SiO$_{2}$(101) surface in the α-cristobalite phase with a silanol number of 4.9 OH/nm² (single silanols), etch step (*CH2)2(*O)SiF + HF(g) + H2O(g) → (*CH2)2SiF2 + *OH + H2O(g) (HF breaking the Si-O back bond, with H2O as the proton's relay; CH2 in place of two of the site's O neighbours), A$_{cell}$ = 1.63 nm² | r²SCAN+rVV10 (remark: not checked against measurements; a better way to the gas may need less) | E$_{des}$ of the gaseous product 0.70 eV
β-Si$_{3}$N$_{4}$(0001) slab capped with 6.0 OH/nm² and 6.0 NH/nm², etch step (*N)SiF3 + HF(g) → *NH + SiF4(g) (HF breaking the last Si-N back bond, with a neighbouring group of the surface as the proton's relay; once the site has reacted with 2 HF), A$_{cell}$ = 1.50 nm² | HSE06-D3(BJ)//r²SCAN+rVV10 (remark: not checked against measurements; a better way to the gas may need less; the surface is metastable, as it has a lower form) | E$_{des}$ of the gaseous product 0.39 eV
hydroxylated monoclinic ZrO2(-111), with 4.5 bridging OH per nm², reaction O-H* + O-ZrBr3* → (O)2ZrBr2* + HBr (later ligand exchange; following O-H* + ZrBr4 → O-ZrBr3* + HBr; the grafted Zr is bonded to two O and one OH of the surface), 1.33 nm² cell | rev-vdW-DF2//r²SCAN+rVV10 (remark: not checked against measurements; may be largely strain) | ΔE$_{des}$ of the gaseous product 0.48 eV
Si(111) with one F bonded to every outermost Si atom, etch step (*Si)SiF3 + Cl(g) → *Si• + SiClF3(g) (Cl• breaking the last Si-Si back bond; once the site has reacted with 2 F2), 1.15 nm² slab cell | r²SCAN+rVV10 (remark: not checked against measurements; an adsorbed atom starts beneath the surface; its electronic state is in doubt) | energy change on desorption of the gaseous product 0.40 eV